At the transition-state theory on PBE0-D3(BJ) level, the gas-phase reaction VO(NMe2)3 → V(O)H(NMe2)2 + MeN=CH2 (remark: not checked against measurements) shows a log10 k∞ (s⁻¹) at 200 °C of -10.8, a log10 k∞ (s⁻¹) at 300 °C of -6.6 and a log10 k∞ (s⁻¹) at 400 °C of -3.6.